{"formula": "hydroxylated monoclinic HfO2(-111) slab with a terminal OH density of 2.3 nm⁻² and a bridging OH density of 2.3 nm⁻²", "case": "reaction [C6H6N]* + HfCl4 → Cl* + [C6H6N]HfCl3 at a full inhibitor layer of aniline (bound by aniline + OH* → C6H6N* + H2O; 4.6 per nm²), less one molecule per cell,, surface cell area 1.31 nm², p = 10 Pa", "xc": "transition-state theory on ωB97M-V//r2SCAN+rVV10", "remark": "not checked against measurements; with estimated vibrations", "Ea for desorption of the gaseous product (Arrhenius, 250 °C) [eV]": 1.47, "common logarithm of k_des in s⁻¹ for the volatile product at 250 °C": 5.8}
{"formula": "OH-terminated amorphous SiO2 (4.1 OH nm⁻²)", "case": "reaction O-H* + Ru(EtCp)2 → O-Ru(EtCp)* + EtCpH (Ru(EtCp)2 = bis(ethylcyclopentadienyl)ruthenium) at a full inhibitor layer of (dimethylamino)dimethyl(3,3,3-trifluoropropyl)silane (bound by SiMe2(C2H4CF3)(NMe2) + H* → SiC5H10F3* + C2H7N; 2.1 per nm²), surface cell area 1.45 nm², p = 10 Pa", "xc": "transition-state theory on r2SCAN+rVV10", "remark": "not checked against measurements; one patch of a glass that a learned potential made; the separated products may be too high; the slab has a lower form; with estimated vibrations", "Ea for desorption of the gaseous product (Arrhenius, 250 °C) [eV]": 0.95, "lg(A/s⁻¹), desorption of the gaseous product, T = 250 °C": 20.5, "common logarithm of k_des in s⁻¹ for the volatile product at 250 °C": 11.4}